Crystal	Symmetry	Case	Functional	Electronic DOS in a window of about ±0.4 eV centered on the Fermi energy [states/eV per atom]
Ba4SrIn6	P-6m2	neutral N interstitial, 33-atom cell	rMS-RPBEl	0.625
Ag2 Hf1 V2	Cmcm	-	r2SCAN	0.771
C2 Hf3 N1	P-3m1	neutral nitrogen-on-carbon antisite defect, calculated in a cell of 54 atoms	r2SCAN+SOC	0.159
Nb1 O8 Ti3	C2/m	-	HSE06	0.368
Ru5 Ta2 V1	Pbam	-	BEEF-vdW	0.571
La1 Rh1 Zn11	P-1	neutral zinc vacancy defect (next to 2 La, 1 Rh and 9 Zn), calculated in a cell of 26 atoms	PBEsol	0.408
YSi3	I4/mmm	-	optB88-vdW	0.360
Ge1 S3 Se3 Y8	R-3m	neutral selenium vacancy defect, calculated in a cell of 30 atoms	r2SCAN	0.435